According to r²SCAN, the point defect Mn_Cr (site 1 of 4) in KCr₃S₅ [C2/m] (1 of 12 replaced) (remark: not the ground state) has a length of lattice vector a of 19.64 Å, a b of 3.518 Å, a c of 12.29 Å, a ⟨dNN⟩ (dopant site, 6-fold coordination) of 2.454 Å and a relative change in volume per atom of 1.060 %.
According to HISS, the (010) surface of Ge6SiC [Cm] (3.8 Å film) has a calculated VBM–CBM gap of 1.22 eV.
At the BEEF-vdW level, the point defect Sb_Te (next to 2 Nb and 1 V) in a sheet of Nb₃VTe₈ (12.5% Sb doping) (remark: not the ground state) shows a density of electronic states g(E) within roughly 0.4 eV on either side of the Fermi level of 0.629 states/eV per atom, a near-EF spin polarization of 9.57 %, a M_tot per cell of 2.335 Bohr magnetons and a maximum local spin moment of 1.532 Bohr magnetons.
According to r²SCAN, CuGa2S3Br [P1] has a length of lattice vector a of 3.699 Å, a b of 6.512 Å, a c of 6.635 Å, a crystallographic density Dx of 4.157 g cm⁻³, an average nearest-neighbor distance of 2.280 Å and a mean Br–neighbor distance (2 nearest neighbors) of 2.446 Å.
At the HSE level, CaFe₂C₂ [Fddd] (remark: doubtful: it includes the strain energy of another functional's geometry) shows a ΔHf of 0.44 eV per atom.
At the r²SCAN level, the (110) surface of Ru2NiGeSi2 [P4/mmm] (8.4 Å film) shows a density of electronic states g(E) within roughly 0.2 eV on either side of the Fermi level of 0.447 states/eV per atom.
At the HISS level, an Au₇Zn₂Ga₂(010) slab [Imm2] (12.4 Å thick) (remark: doubtful) shows a density of electronic states g(E) within roughly 0.2 eV on either side of the Fermi level of 0.209 states/eV per atom.
At the HSE03 level, a neutral Mg vacancy (8-fold site) in Mg3Pd4Sb [R-3m] (32-atom cell) shows a density of electronic states g(E) within roughly 0.4 eV on either side of the Fermi level of 0.256 states/eV per atom.
At the r²SCAN level, the point defect Si_Sb in Al₂AsSb [C2/m] (1 of 18 replaced) shows a density of electronic states g(E) within roughly 0.4 eV on either side of the Fermi level of 0.334 states/eV per atom.
According to r2SCAN+SOC, the point defect S_Se in Ti₃NSe [Cmcm] (1 of 6 replaced) (remark: doubtful: it includes the strain energy of another functional's geometry) has an energy of substitution of -0.79 eV.
At the PET-OMat-S (machine-learned potential) level, a VWMoGe₆(100) slab [Fmm2] (9.3 Å thick) shows a specific surface energy of 1.42 J/m^2.
At the r2SCAN+rVV10 level, TiNb₂Ru₃ [P4/mmm] shows a density of electronic states g(E) within roughly 0.4 eV on either side of the Fermi level of 0.860 states/eV per atom.
According to HSE12s, a freestanding sheet of Ca₂MnBr₆ [C2/m] (N = 2 layers) (remark: doubtful) has a directionally averaged hole effective mass (harmonic mean) of 0.925 m_0.
At the DFT-LDA level, a TiMo₂(101̄1) slab [P3̄m1] (8.9 Å thick) (remark: doubtful: it includes the strain energy of another functional's geometry) shows a specific surface energy of 2.98 J/m^2.
According to r2SCAN+rVV10, NaFe2BiO6 [R3] has a maximum local spin moment of 3.687 Bohr magnetons.
At the SG4 level, the (10-10) surface of PtCu4Ga [P-3m1] (14.4 Å film) shows a density of electronic states g(E) within roughly 0.2 eV on either side of the Fermi level of 0.317 states/eV per atom.
In the lab, Ta2O5 (phase not stated) shows an electron affinity of 3.3 eV. At the r2SCAN-L level, a B-Ta₂O₅(001) slab [C2/c] (10.7 Å thick) shows an E_vac − E_CBM of 5.26 eV.
According to r2SCAN+SOC, a neutral H interstitial in AlB2-type BaGa2 [P6/mmm] (24-atom cell) has a density of electronic states g(E) within roughly 0.4 eV on either side of the Fermi level of 0.480 states/eV per atom.
According to HSE, a Heusler TiPd₂In(110) slab (9.0 Å thick) has a density of electronic states g(E) within roughly 0.2 eV on either side of the Fermi level of 0.547 states/eV per atom.
According to r²SCAN, the point defect V_Fe× (next to 2 Fe, 6 Ni and 4 Pt) in Fe₄Pt₃Ni₅ [Pm] (24-atom host supercell) has a density of electronic states g(E) within roughly 0.4 eV on either side of the Fermi level of 0.746 states/eV per atom, a near-EF spin polarization of -58.68 %, a M_tot per cell of 31.7 Bohr magnetons and a maximum local spin moment of 3.199 Bohr magnetons.
According to GGA-PBEsol, the point defect V_In× (site 2 of 3) in In₃NAsSb [Cm] (36-atom host supercell) has a density of electronic states g(E) within roughly 0.4 eV on either side of the Fermi level of 0.170 states/eV per atom.
According to GGA-PBEsol, the point defect V_Si× (next to 2 Co, 4 Ni and 3 Pt) in CoPt₄Ni₃Si₄ [Pm] (24-atom host supercell) has a density of electronic states g(E) within roughly 0.4 eV on either side of the Fermi level of 0.605 states/eV per atom.
According to GGA-PBEsol, a Mg₄In₃(0001) slab [P6₃/m] (7.9 Å thick) has a work function φ of 3.83 eV.
According to TM, a freestanding sheet of MnCoS₂ [P4̄m2] (1L) has a work function φ of 4.89 eV.